Q: What does r2SCAN+rVV10 give for Gd1 K1 Po2 [R-3m, No. 166]?
A: The hole mass (in the ab plane) is 0.38 m_e and the hole mass (along c) is 2.1 m_e.